DFT results

[DD-PBE0 on HSE06 geometries] monoclinic zirconium dioxide, lanthanum–germanium complex (La_Zr–Ge_Zr), charge 0, spin 1/2, about C1 symmetry, nucleus: Zr with 7 O at 2.02 to 2.37 Å, 2.13 Å from the atom with the most spin (remark: a lower, rearranged state exists; the isotropic part is numerically unsure by about 3 MHz; the isotropic part lacks core polarization): isotropic component of the ⁹¹Zr hyperfine tensor = 12.5 MHz
[r2SCAN on HSE06 geometries] ordered Hf0.5Zr0.5O2 [Pc, #7], tungsten–silicon complex (W_Hf–Si_Hf), polar orthorhombic phase, Hf and Zr in alternate (001) planes, charge 0, spin 1, about C1 symmetry, nucleus: Zr with 7 O at 2.06 to 2.26 Å, 3.35 Å from the atom with the most spin (remark: hardly checked against measurements for such a metal; the isotropic part is numerically unsure by about 3 MHz; the isotropic part lacks core polarization; in a test radical the isotropic part was over 25% off the all-electron value): isotropic component of the ⁹¹Zr hyperfine tensor = -7.71 MHz